DFT results

CdIn2SiO6 (R3, No. 146), under biaxial strain of +0.75% in the (0001) plane; DFT (r2SCAN); E_strain 1.616 meV atom⁻¹; average in-plane normal stress (+ tensile, − compressive) 2.996 GPa
rhombohedral KNbO3, under biaxial strain of +1% in the (10-10) plane; PET-OMat-S (machine-learned potential); E_strain 0.255 meV atom⁻¹; average in-plane normal stress (+ tensile, − compressive) 0.801 GPa
B4P3Sb (Amm2, No. 38), [001] axis strained uniaxially by -0.75%; PET-MAD-S 1.6 (machine-learned potential); E_strain 0.595 meV atom⁻¹; uniaxial stress (+ tensile, − compressive) -1.881 GPa
ordered Sn0.5Ge3.5C (I-4m2, No. 119), under biaxial strain of +1% in the (100) plane; DFT (PBEsol); E_strain 2.089 meV atom⁻¹; average in-plane normal stress (+ tensile, − compressive) 1.665 GPa
Sc2GaN3 (I4/mmm), +1% biaxial strain in the (001) plane; DFT (PBEsol); E_strain 2.277 meV atom⁻¹; average in-plane normal stress (+ tensile, − compressive) 3.608 GPa
PtSnSeS2 (C2/m, No. 12), under biaxial strain of -0.75% in the (010) plane; r2SCAN+rVV10; E_strain 0.393 meV atom⁻¹; average in-plane normal stress (+ tensile, − compressive) -0.348 GPa
chalcopyrite BeGeN2, under biaxial strain of +0.8% in the (001) plane; PET-OMat-S (machine-learned potential); E_strain 1.255 meV atom⁻¹; average in-plane normal stress (+ tensile, − compressive) 2.653 GPa
Al2AsSb (R3m), +3% uniaxial strain along [0001]; DFT (PBEsol); E_strain 7.573 meV atom⁻¹; uniaxial stress (+ tensile, − compressive) 3.141 GPa
Hg5Se2Te3 (R3m), -0.75% uniaxial strain along [1-100]; hybrid DFT (HSE06); E_strain 0.271 meV atom⁻¹; uniaxial stress (+ tensile, − compressive) -0.369 GPa
Na2LiTlI4 (Cmmm, No. 65), under biaxial strain of -1% in the (010) plane; DFT (r2SCAN); E_strain 0.854 meV atom⁻¹; average in-plane normal stress (+ tensile, − compressive) -0.407 GPa
CoPS (Pmn2_1, No. 31), [100] axis strained uniaxially by -1%; optB88-vdW; E_strain 1.006 meV atom⁻¹; uniaxial stress (+ tensile, − compressive) -2.236 GPa
ordered AlAs0.4Sb0.6 (I-4m2, No. 119), +2% (001) biaxial strain, out-of-plane dimension fixed; DFT (r2SCAN); E_strain 9.084 meV atom⁻¹; average in-plane normal stress (+ tensile, − compressive) 2.611 GPa
In7P6Sb (R3m, No. 160), shear strain of +4.5% between the [1-100] and [11-20] directions; GFN1-xTB (tight binding); E_strain 3.415 meV atom⁻¹; shear stress 1.027 GPa
HfW2O8 (P-3m1, No. 164), under biaxial strain of -0.8% in the (0001) plane; r2SCAN+D3(BJ); E_strain 0.734 meV atom⁻¹; average in-plane normal stress (+ tensile, − compressive) -0.942 GPa
Ag5Sn (C2, No. 5), under biaxial strain of -3% in the (100) plane; DFT (PBEsol) (remark: doubtful); E_strain 13.37 meV atom⁻¹
BeAg2GeTe3Se (P1), +3% biaxial strain in the (001) plane, other dimensions held; DFT (PBEsol); E_strain 16.33 meV atom⁻¹; average in-plane normal stress (+ tensile, − compressive) 3.086 GPa
zinc-blende BP (F-43m, No. 216), [110] axis strained uniaxially by -1%; DFT (PBEsol); E_strain 1.421 meV atom⁻¹; uniaxial stress (+ tensile, − compressive) -3.927 GPa
ordered InP0.5As0.5 (R3m, No. 160), under biaxial strain of +2% in the (0001) plane; PBEsol+D3; E_strain 8.096 meV atom⁻¹; average in-plane normal stress (+ tensile, − compressive) 2.346 GPa
ordered GaP0.6Sb0.4 (R3m, No. 160), [11-20] axis strained uniaxially by -0.8%; SevenNet-0 (machine-learned potential); E_strain 0.285 meV atom⁻¹; uniaxial stress (+ tensile, − compressive) -0.466 GPa
GaNbO4 (I-4, No. 82), [110] axis strained uniaxially by +2%; DFT (LDA); E_strain 0.927 meV atom⁻¹; uniaxial stress (+ tensile, − compressive) 0.637 GPa
Mg4ZnS2Se3 (Imm2, No. 44), under biaxial strain of +1.5% in the (001) plane; r2SCAN+D4; E_strain 1.752 meV atom⁻¹; average in-plane normal stress (+ tensile, − compressive) 0.769 GPa
HfSiO4 (I4_1/amd, No. 141), under biaxial strain of -3% in the (001) plane; PET-OMat-S+D3(BJ) (machine-learned potential); E_strain 27.01 meV atom⁻¹; average in-plane normal stress (+ tensile, − compressive) -14.01 GPa
SrCaCdAsSb (Cmc2_1, No. 36), [100] axis strained uniaxially by -1%; MS0; E_strain 0.768 meV atom⁻¹; uniaxial stress (+ tensile, − compressive) -0.797 GPa
TiNiSi4 (R-3m), +0.75% uniaxial strain along [11-20]; PET-OMat-S (machine-learned potential); E_strain 0.318 meV atom⁻¹; uniaxial stress (+ tensile, − compressive) 0.899 GPa
ordered SnSe0.75Te0.25 (R-3m, No. 166), under biaxial strain of +0.75% in the (0001) plane; PET-OMat-S (machine-learned potential); E_strain 0.546 meV atom⁻¹; average in-plane normal stress (+ tensile, − compressive) 0.426 GPa
BeCdGeS3O (P1, No. 1), +2% (010) biaxial strain, out-of-plane dimension fixed; MACE-MPA-0 (machine-learned potential); E_strain 6.303 meV atom⁻¹; average in-plane normal stress (+ tensile, − compressive) 2.502 GPa
CuAg2C3N3S3 (Cm, No. 8), under biaxial strain of +2.4% in the (001) plane; PET-OMAD-S (machine-learned potential); E_strain 3.547 meV atom⁻¹; average in-plane normal stress (+ tensile, − compressive) 1.145 GPa
MgV2S6 (C2/m, No. 12), under biaxial strain of -3% in the (001) plane; DFT (PBEsol); E_strain 8.114 meV atom⁻¹; average in-plane normal stress (+ tensile, − compressive) -1.974 GPa
rhombohedral LaGaO3, [0001] axis strained uniaxially by -3%; DFT (PBEsol); E_strain 9.220 meV atom⁻¹; uniaxial stress (+ tensile, − compressive) -8.288 GPa
AlN (F-43m, No. 216), -1.5% strain along the [111] axis, no transverse cell relaxation; PBEsol+D3(BJ); E_strain 3.461 meV atom⁻¹; uniaxial stress (+ tensile, − compressive) -6.855 GPa
HgTe (P4_2/mnm, No. 136), under biaxial strain of +1.5% in the (001) plane; DFT (r2SCAN); E_strain 2.541 meV atom⁻¹; average in-plane normal stress (+ tensile, − compressive) 0.722 GPa
chalcopyrite AgGaS2, [110] axis strained uniaxially by +2.4%; MACE-MPA-0 (machine-learned potential); E_strain 2.117 meV atom⁻¹; uniaxial stress (+ tensile, − compressive) 1.263 GPa